PBEsol run on NaLiTe (space group Pnma), (010) slab, 4.6 Å thick layer finished: E_surf = 0.40 J/m2
PBEsol run on CoNi2Cu (space group I-4m2), neutral nickel-site vacancy (V_Ni) (site 1 of 2), 36-atom supercell finished: average outward displacement of the defect's nearest neighbors = -0.024 Å, maximum displacement of a host atom from its unrelaxed position = 0.040 Å
MS-PBEl run on ReFeP, (010) film, about 8 Å thick, with Ru for the outermost Fe finished: workfunction = 4.86 eV
r²SCAN run on BaRuCoO5 (space group C2/c), neutral Ba vacancy, 32-atom cell (remark: doubtful) finished: total spin magnetic moment of the cell = 6 Bohr magnetons, maximum local spin moment = 2.830 Bohr magnetons
HISS run on TiV (space group P4/nmm) finished: theoretical bandgap energy = 0.00 eV
PBEsol+DMFT run on Ta3TiMn8Al4 (space group Pm-3m) finished: largest long-lived d-shell local moment in the paramagnetic state = 1.007 Bohr magnetons, largest instantaneous d-shell moment m_inst = 2.136 Bohr magnetons, quasiparticle mass renormalisation = 2.153
HISS run on Mo2SSe3 (space group Pmc21) finished: theoretical lowest direct band-gap energy E_dir = 1.841 eV
HISS run on Sc2PtPdGa4, thin (010)-oriented layer, thickness t ≈ 8 Å (ordered-cell indices), Sn substitution at the outermost Ga sites finished: theoretical bandgap energy = 0.00 eV
LDA run on TiAs (space group P213), (001) surface, 12.5 Å film finished: workfunction = 4.55 eV
PET-OMAD-S (machine-learned potential) run on K4W2OCl10 (space group I4/mmm), neutral potassium-site vacancy (V_K) (10-fold site), 34-atom supercell, referenced to the pure elements finished: formation enthalpy = 2.47 eV
HSE06 run on Bi2S2Se (space group Immm), (010) slab, 8.3 Å thick layer finished: mean NN distance = 2.748 Å, geometric slab thickness excluding atomic radii = 5.422 Å, minimum atomic pair distance r_min = 2.654 Å
PBEsol run on BeAg2SiSe4 (space group I-4) finished: atomic volume = 21.8 Å^3/atom
r2SCAN+SOC run on ZnNi2Se4 (space group I4_1/amd), aluminum at the zinc position (Al_Zn), 1 out of 4 (remark: doubtful: it includes the strain energy of another functional's geometry) finished: substitutional energy = -0.46 eV
TM run on MgTl2SiTe4 (space group I-42m), neutral tellurium-site vacancy (V_Te), 32-atom supercell, referenced to the pure elements (remark: doubtful: it includes the strain energy of another functional's geometry) finished: formation enthalpy = 2.09 eV
LDA run on dicopper tin trisulfide (Cu2SnS3) (space group Imm2) finished: density of states within about 0.2 eV of the Fermi energy = 0.071 states/eV per atom
r²SCAN run on TiNbWRu (space group Pmmm), neutral Nb-on-Ru antisite, 32-atom cell finished: average outward displacement of the defect's nearest neighbors = 0.047 Å, maximum displacement of a host atom from its unrelaxed position = 0.059 Å
PET-MAD-S 1.6 (machine-learned potential) run on La6Ag2Zn (space group P-3m1) finished: frequency of the lowest Γ-point optical mode (negative values denote imaginary frequencies) = 27.88 cm^-1
HSE06 run on Na2CoS2 (space group Ibam), antimony at the sulfur position (Sb_S), 1 out of 12 finished: density of states within about 0.4 eV of the Fermi energy = 0.047 states/eV per atom, spin polarization near E_F = 84.74 %, total spin magnetic moment of the cell = 17 Bohr magnetons, maximum local spin moment = 2.446 Bohr magnetons
r²SCAN run on TiVS3 (space group P21/m), P substituting for S (4-fold site), 1 in 18 finished: density of states within about 0.4 eV of the Fermi energy = 0.626 states/eV per atom
PBEsol run on MgLaCuZn (space group F-43m), (110) slab, 12.2 Å thick layer finished: workfunction = 3.02 eV
MS0 run on Pt2In3 (space group P-3m1), (10-10) slab, 11.8 Å thick layer finished: workfunction = 4.62 eV
PBEsol run on ScRhGe (space group P-62m) finished: atomic volume = 16.1 Å^3/atom
SevenNet-l3i5 (machine-learned potential) run on CrB-type YSi (space group Cmcm), Sn substituting for Si, 1 in 16 finished: substitutional energy = 0.60 eV
TPSS run on RuOs3Te4Se4 (space group C2/m) (remark: doubtful: it includes the strain energy of another functional's geometry) finished: formation energy referenced to the P2/m phases of OsTeSe and RuTeSe = -0.826 meV atom⁻¹
rVV10 run on W2S3Te (space group P2/m), sheet, 1 layer finished: ΔE_f = -0.55 eV per atom
HSE06 run on TiW2MoAl12 (space group Pmm2), neutral tungsten-site vacancy (V_W) (site 2 of 2), 32-atom supercell, referenced to the pure elements (remark: doubtful: it includes the strain energy of another functional's geometry) finished: formation enthalpy = 0.70 eV
r²SCAN run on Ga3Al2N2P3 (space group Cm), neutral gallium-site vacancy (V_Ga) (site 2 of 3), 30-atom supercell (remark: doubtful: the result may have an error that comes from the set-up or the analysis) finished: average outward displacement of the defect's nearest neighbors = 0.365 Å
PBEsol run on RuRh2Pd (space group R-3m) finished: C13 = 143.1 GPa, C33 = 513.0 GPa, C44 = 112.4 GPa, polycrystalline Poisson's ratio ν (Hill average) = 0.278, longitudinal sound velocity v_l (polycrystalline) = 6.131 km s⁻¹, aggregate shear-wave velocity V_S = 3.402 km s⁻¹
PBEsol run on Pt2AuAg3 (space group P-3m1), In substituting for Ag, 1 in 18 finished: density of states within about 0.4 eV of the Fermi energy = 0.398 states/eV per atom
HSEsol run on Pd6AuZn2 (space group Fmmm) finished: theoretical bandgap energy = 0.00 eV
HSE06+D3 run on copper(II) tetracyanidoborate (CuB2C8N8) (space group C2/m), nanosheet, 2-layer slab finished: theoretical bandgap energy = 4.54 eV
TASK run on KLaGeSe4 (space group P2_1) finished: theoretical largest eigenvalue gap in the neighborhood of the Fermi level = 2.735 eV, theoretical energy separation between the highest filled and lowest empty states = 2.735 eV